Calculated properties

Measurements on ZnSe (F-43m) find an electron affinity of 4.09 eV (300 K).
Task: estimate the LDA result for the (11-20) facet of 2H-ZnSe (slab thickness = 6.0 Å).
Answer: electron affinity 3.48 eV

Task: estimate the LDA result for a sheet of SnGeSe2 (Pmc21) (1 layer) (remark: doubtful).
Answer: electron affinity 3.61 eV

Task: estimate the PBEsol result for a free-standing 2D crystal of BiSb3Se2Te4.
Answer: electron affinity 4.39 eV

Experiment gives TlI (Cmcm) an electron affinity of 3 eV (p-type).
Task: estimate the r2SCAN+rVV10 result for a free-standing 2D crystal of orthorhombic TlI (thickness of 3 layers).
Answer: electron affinity 2.73 eV